First-principles data

MnAlF5 (space group Cmcm), (001) slab, top layer half a plane of AlF, then 2 F, from the bulk band edges; r²SCAN+U; ionization energy 9.01 eV
VS3 (space group P2_1/m), (10-3) slab, top layer S (out of VS), then S, S, V (out of VS) and VS, from the bulk band edges; r²SCAN+rVV10; ionization energy 5.09 eV
body-centered tetragonal NbO2 (space group I4_1/a), (100) slab, top layer O, then O and Nb, from the bulk band edges; DFT (r2SCAN); ionization energy 4.44 eV
Cd2P2O7 (space group P-1), (011) slab, top layer half a plane of O, then Cd, from the bulk band edges; hybrid DFT (HSE06); ionization energy 8.55 eV
SrAg2SiSe2S2 (space group C2), (100) surface, ending in Ag over SeS, from the bulk band edges; DFT (r2SCAN); ionization energy 4.58 eV
MgSn2O3 (space group Pnma), (100) slab, top layer O, then MgSn and Sn, from the bulk band edges; hybrid DFT (HSE06); ionization energy 5.05 eV
Ba2CoB6O12 (space group R-3), (01-15) slab, top layer O, then O and O, from the bulk band edges; hybrid DFT (HSE06); ionization energy 6.21 eV
Cd2SiO4 (space group Fddd), (111) surface, ending in Cd over O, from the bulk band edges; DFT (r2SCAN); ionization energy 5.63 eV
Mg3In2Se6 (space group R3), (11-20) slab, top layer In2Se3, then Mg2Se2, from the bulk band edges; hybrid DFT (HSE06); ionization energy 6.44 eV
CsSO3F (space group P2_1/c), (100) slab, top layer O, then O and CsS, from the bulk band edges; hybrid DFT (HSE06); ionization energy 8.27 eV
Y4Zr3O12 (space group P-1), (001) slab, top layer 2 O, then Zr, from the bulk band edges; hybrid DFT (HSE06); ionization energy 7.71 eV
LiLa4NiO8 (space group Cmmm), (010) slab, top layer 2 O, then 2 La, from the bulk band edges; r²SCAN+U; ionization energy 4.80 eV
AgGaTeSe (space group Cc), (110) slab, top layer Te, then Ga, from the bulk band edges; hybrid DFT (HSE06); ionization energy 5.61 eV
charge-ordered BaYCo2O5, (012) slab, top layer half a plane of O, then 2 O, 2 O, Co, Ba2Y2Co2, Co, 2 O, 2 O, 2 O and 2 O, from the bulk band edges; DFT (r2SCAN); ionization energy 4.11 eV
high-pressure cubic PdF2, (100) slab, top layer F, then Pd, from the bulk band edges; DFT (r2SCAN); ionization energy 6.50 eV
Cu2InAlSe3S (space group P1), (100) surface, ending in Cu over Se, from the bulk band edges; DFT (r2SCAN); ionization energy 5.25 eV